Simulation summary

Compound	Case	Method	Remark	Result
W(110) with 0.9 F per nm² on its terrace	etch step *WOF2 + *F → WOF3(g) (the W is an adatom, and takes F from the terrace), 1.13 nm² cell	r2SCAN+rVV10	the saddle may be that of another motion	ΔZPE‡ -0.01 eV
trimethylsilylated amorphous SiO2 (2.1 OSi(CH3)3 nm⁻², 2.1 OH nm⁻²)	etch step (*O)3Si(OSi(CH3)3) + HF(g) + HF(g) → (*O)2SiF(OSi(CH3)3) + *OH + HF(g) (HF breaking the Si-O back bond, with a second HF as the proton's relay), initial d(Si-O) = 1.60, 1.60, 1.66, 1.66 Å at the reacting Si, 1.66 Å bond broken, cell area 1.45 nm²	r2SCAN+rVV10	one patch of a glass that a learned potential made; one site of one small amorphous model; the reference surface relaxed to a lower form	vibrational zero-point correction to ΔE‡ with respect to the pre-reaction adsorption complex -0.09 eV; ZPE correction to the transition-state energy relative to the separated reactants 0.08 eV; zero-point energy correction to the co-adsorption energy of the two reactant molecules 0.17 eV; ΔZPE of reaction (isolated reactants to isolated products) 0.10 eV
NH2/NH-terminated β-Si3N4(0001) (6.0 and 6.0 nm⁻², respectively)	reaction N-Zr(C5H5)(NH2)2* + NH3 → N-Zr(NH2)3* + CpH (co-reactant's ligand exchange; following N-H* + ZrCp(NMe2)3 → N-Zr(C5H5)(NMe2)2* + HNMe2 and then N-Zr(C5H5)(NMe2)2* + NH3 → N-Zr(C5H5)(NH2)(NMe2)* + HNMe2 and then N-Zr(C5H5)(NH2)(NMe2)* + NH3 → N-Zr(C5H5)(NH2)2* + HNMe2; the grafted Zr is bonded to one NH of the surface), slab area 1.50 nm² per cell	r2SCAN+rVV10	-	ΔZPE‡ relative to the adsorbed pre-reaction complex -0.21 eV; zero-point energy correction to the transition-state energy relative to the separated reactants -0.08 eV; zero-point energy correction to the adsorption energy before reaction 0.13 eV; ΔZPE (separated reactants → separated products) -0.04 eV
fluorinated wz-ZnO(10-10), 11.9 F nm⁻²	ligand transfer F* + SiFCl3 → Cl* + SiF2Cl2, which hands Cl to a top Zn atom (originally bonded to 4 F and 1 O), 1.34 nm^2 surface supercell	r2SCAN+rVV10	the surface is metastable, as it has a lower form	change in zero-point energy from the adsorbed state to the transition state 0.00 eV; zero-point energy correction to the transition-state energy, relative to the separated reactants 0.01 eV; zero-point correction to the adsorption energy before reaction 0.01 eV; ΔZPE of reaction (separated reactants → separated products) 0.01 eV